When the step with initial state CN* and final state C* + N* on Co (0001) is calculated with harmonic transition-state theory on optB88-vdW//rev-vdW-DF2 (remark: the same calculation in rev-vdW-DF2 missed its lab check on barriers), the log10 of the forward rate constant in s⁻¹ at 200 °C is -6.8, the log10 of the forward rate constant in s⁻¹ at 300 °C is -3.4, the log10 of the forward rate constant in s⁻¹ at 400 °C is -1.0 and the log10(k_rev/s⁻¹) at 300 °C, per site at unit coverages is -0.8.

We ran harmonic transition-state theory on RPBE//rev-vdW-DF2 on MoO₂(NH₃)Cl* → MoO₂Cl* + NH₃* on the Mo/N-terminated β-Mo₂N(001) surface (remark: DFT didn't follow the whole path) and found that its log10 of the forward rate constant in s⁻¹ at 200 °C is 10.0, its log10 of the forward rate constant in s⁻¹ at 300 °C is 10.4 and its log10 of the forward rate constant in s⁻¹ at 400 °C is 10.7.

When MoOI₃* → MoOI₂* + I* on the Si-terminated tetragonal MoSi₂(112) surface is calculated with harmonic transition-state theory on RPBE//rev-vdW-DF2 (remark: the saddle has no imaginary mode on a rigid slab; the barrier may be too low, as DFT didn't follow the whole path), the log10 of the forward rate constant in s⁻¹ at 200 °C is 9.6, the log10 of the forward rate constant in s⁻¹ at 300 °C is 10.1, the log10 of the forward rate constant in s⁻¹ at 400 °C is 10.4 and the log10(k_rev/s⁻¹) at 300 °C, per site at unit coverages is 4.2.

We ran harmonic transition-state theory on rev-vdW-DF2 on scission of NH* to H* + N* on MnP-structured RhSi(011) with Si termination (axes b < a < c) (remark: this method missed its lab check on barriers) and found that its log10 of the forward rate constant in s⁻¹ at 200 °C is -2.7, its log10 of the forward rate constant in s⁻¹ at 300 °C is 0.1, its log10 of the forward rate constant in s⁻¹ at 400 °C is 2.0 and its log10(k_rev/s⁻¹) at 300 °C, per site at unit coverages is 4.5.

When the dissociation of adsorbed CH₂CH into adsorbed C₂H₂ and H on Mo(321) is calculated with harmonic transition-state theory on RPBE//rev-vdW-DF2, the log10 of the forward rate constant in s⁻¹ at 200 °C is 12.7, the log10 of the forward rate constant in s⁻¹ at 300 °C is 12.8, the log10 of the forward rate constant in s⁻¹ at 400 °C is 12.9 and the log10(k_rev/s⁻¹) at 300 °C, per site at unit coverages is 2.2.

When the dissociation of adsorbed CH₃C(CH)OH into adsorbed CH₂C(CH)OH and H on Ru(0001) is calculated with harmonic transition-state theory on optB88-vdW//rev-vdW-DF2 (remark: the same calculation in rev-vdW-DF2 missed its lab check on barriers), the log10 of the forward rate constant in s⁻¹ at 200 °C is 6.5, the log10 of the forward rate constant in s⁻¹ at 300 °C is 7.7, the log10 of the forward rate constant in s⁻¹ at 400 °C is 8.6 and the log10(k_rev/s⁻¹) at 300 °C, per site at unit coverages is 5.9.

When the reaction Co(tmeda)Cl* → CoCl* + tmeda* on Co/Si-terminated CoSi(100) (tmeda: tetramethylethylenediamine) is calculated with harmonic transition-state theory on r2SCAN+rVV10//rev-vdW-DF2 (remark: the same calculation in rev-vdW-DF2 missed its lab check on barriers; the energy of spin polarization is rev-vdW-DF2's; the barrier may be far too high, as the path may not begin at the reactant's lowest pose; DFT didn't follow the whole path; the slab's lower magnetic state isn't used), the log10 of the forward rate constant in s⁻¹ at 200 °C is 3.9, the log10 of the forward rate constant in s⁻¹ at 300 °C is 5.6, the log10 of the forward rate constant in s⁻¹ at 400 °C is 6.8 and the log10(k_rev/s⁻¹) at 300 °C, per site at unit coverages is 6.6.

We ran harmonic transition-state theory on optB88-vdW//rev-vdW-DF2 on Al–Cl bond cleavage in Al(acac)Cl* giving Al(acac)* + Cl* on CoAl(110) with Al/Co termination (acac: acetylacetonate) (remark: the same calculation in rev-vdW-DF2 missed its lab check on barriers; the program warned about an electronic state) and found that its log10 of the forward rate constant in s⁻¹ at 200 °C is 9.9, its log10 of the forward rate constant in s⁻¹ at 300 °C is 10.9 and its log10 of the forward rate constant in s⁻¹ at 400 °C is 11.5.